Simulation summary

Hg2Mg2STe3 (space group No. 8) | r2SCAN | theoretical energy gap: 0.0 eV
BiIn6Sb2Se3 (space group No. 12) | HSE06 | theoretical energy gap: 0.0 eV
Pt2Hf2S3Se5 (space group No. 8), two-dimensional crystal, number of layers: 1 | GLLB-SC | theoretical energy gap: 1.2 eV
YScO4 (space group Cm), (010) surface, 7.1 Å film | r2SCAN | theoretical energy gap: 3.4 eV
CuRh2Mo (1 0 0) surface (space group No. 139), t_film = 7.7 Å | r2SCAN | theoretical energy gap: 0.0 eV
AlCuRh2 (1 1 0) surface (space group No. 225), t_film = 10.4 Å | HSE06 | theoretical energy gap: 0.0 eV
stannite Cu2HgSnSe4 (space group I-42m) | HSE06 | theoretical energy gap: 0.4 eV; vs measured: band gap = 0.17 eV (stannite, 300 K, direct)
PtTiSr2O6 (1 0 0) surface (space group No. 87), t_film = 5.5 Å | HISS | theoretical energy gap: 3.0 eV
Cu6La2Sr (10-10) surface (space group No. 191), t_film = 12.8 Å | HSEsol | theoretical energy gap: 0.0 eV
Al3BP3As (0 1 0) surface (space group No. 25), t_film = 9.3 Å | N12-SX | theoretical energy gap: 0.7 eV
AlZr2Si2, (100)-oriented slab, approximately 8 Å thick, indexed in the ordered unit cell, with Sn on the outermost Al sites | N12-SX | theoretical energy gap: 0.0 eV
Ti6ZnAs2 (space group P-62m), (10-10) surface, 5.9 Å film | HSE06 | theoretical energy gap: 0.0 eV
Nb2CSTe (space group No. 156), two-dimensional crystal, number of layers: 1 | TPSS | theoretical energy gap: 0.0 eV
K2FrH3 (11-20) surface (space group No. 164), t_film = 6.2 Å | PBEsol | theoretical energy gap: 1.9 eV
YLi2RbCl6 (11-20) surface (space group No. 148), t_film = 9.7 Å | HISS | theoretical energy gap: 6.6 eV
Zn4RhIrSi2 (11-20) surface (space group No. 187), t_film = 10.1 Å | PBEsol | theoretical energy gap: 0.0 eV